Calculated properties

monoclinic CuSbTe₂ (P2₁/m, #11) by GGA-PBEsol => V/N 28.7 Å3/atom
Nb8Au (I4/mmm), +2% biaxial strain in the (001) plane, other dimensions held by r²SCAN => density of states N(E) averaged over approximately E_F ± 0.2 eV 0.898 states/eV per atom, E_strained − E_unstrained 17.56 meV/atom, mean in-plane normal stress in the tension-positive convention 7.392 GPa
hexagonal CTa (P6₃/mmc, #194), optimized from the NiAs prototype by r²SCAN => ρ_calc 13.64 g/cm³, mean nearest-neighbour distance 2.276 Å, lattice parameter a 3.136 Å, lattice parameter c 5.516 Å, minimum distance from Ta to any other atom 2.276 Å; vs expt.: CTa (NaCl type, Fm-3m): density = 14.65 g/cm³ (X-ray)
orthorhombic Li₂PtSr (Cmcm, #63) by GGA-PBEsol (remark: without LO-TO splitting) => highest optical phonon frequency at Γ 381 cm⁻¹
trigonal C₆H₁₀O₃ (P3₂, #145), at 8 GPa by GW (G₀W₀@HSE06) => calculated minimum vertical band gap 8.104 eV
monoclinic NiP₃Si₂ (Cm, #8) by SCAN => V/N 17.1 Å3/atom
rhombohedral AlCOY (R-3m, #166) by B1WC => calculated minimum vertical band gap 2.046 eV
trigonal Co₂Ge₃Ni₅Si (P3m1, #156) by MACE-MPA-0 (machine-learned potential) => min. optical phonon freq. at Γ (imag. as negative) 46.39 cm⁻¹
tetragonal BiGeTe₂Zr₂ (P-4m2, #115) by vdW-DF2 => V/N 27.5 Å3/atom
tetragonal GeIr₂SiSr₂ (P4mm, #99) by r²SCAN => reflectance R at λ = 589 nm 40.84 %, real refractive index (589 nm) 2.429, optical extinction coefficient at a wavelength of 589 nm 2.160, real refractive index (193 nm) 1.568, optical extinction coefficient at a wavelength of 193 nm 1.601
tetragonal Fe₃V (I4/mmm, #139) by N12 (remark: doubtful) => density of states N(E) averaged over approximately E_F ± 0.2 eV 0.939 states/eV per atom, mean carrier speed at the Fermi energy 3.318 10⁵ m/s, spin polarization around the Fermi energy -40.56 %, largest on-site spin moment 2.061 μ_B
rhombohedral As₂O₃ (R3m, #160), -3% [1-100] uniaxial strain, lateral dimensions fixed by r2SCAN+D3(BJ) => reciprocal of the direction-averaged inverse hole effective mass 1.041 m₀, E_strained − E_unstrained 8.669 meV/atom, σ_uniaxial (tensile > 0) -5.237 GPa
TiAg6Al6 (Immm) by EAM (force field) (remark: without LO-TO splitting) => highest optical phonon frequency at Γ 303 cm⁻¹
monoclinic C₈H₇NO₂ (P2₁, #4) by DFT-LDA => conduction-band effective mass 4.20 m₀
SrSi2-type BaSi₂ by HSE => ΔH_f -0.39 eV per atom; vs expt.: BaSi2 (Pnma): formation enthalpy = -36.6 kcal/mol (298 K)
cubic BiHgNaSr (F-43m, #216), (001) biaxial strain, ε_∥ = -4.5%, ε_⊥ = 0 by HSE03 => conduction-band effective mass 0.22 m₀
triclinic C₂ClNO (P-1, #2), at 1 GPa by MGGAC (remark: doubtful) => reciprocal of the direction-averaged inverse hole effective mass 4.682 m₀
In2Ga5PSb6 (R3m), at 1 GPa by r²SCAN => lattice parameter a 4.330 Å, lattice parameter c 74.59 Å, ρ_calc 5.511 g/cm³, mean nearest-neighbour distance 2.615 Å, shortest center-to-vertex distance in the Sb coordination polyhedron 2.633 Å, maximum first-shell bond length around antimony 2.802 Å
tetragonal Cl₆KRbZr (I-4, #82) by GGA-PBEsol (remark: doubtful) => conduction-band effective mass 2.17 m₀
triclinic AlCuSTe (P1, #1) by r²SCAN (remark: doubtful) => reciprocal of the direction-averaged inverse hole effective mass 0.668 m₀
trigonal Ge₇SiSn₈ (P3m1, #156), under biaxial strain of +0.5% in the (11-20) plane by r²SCAN => density of states N(E) averaged over approximately E_F ± 0.4 eV 0.117 states/eV per atom, E_strained − E_unstrained 0.421 meV/atom, mean in-plane normal stress in the tension-positive convention 0.564 GPa
CrRu3 (Pm-3m), +0.8% uniaxial strain along [001] by vdW-DF-cx => V/N 13.1 Å3/atom
monoclinic As₆La₅Sc (C2/m, #12) by PET-OMAD-S (machine-learned potential) => bulk modulus B 62 GPa
monoclinic CSe₂ (C2/c, #15) by r2SCAN+D3(BJ) => calculated minimum vertical band gap 2.148 eV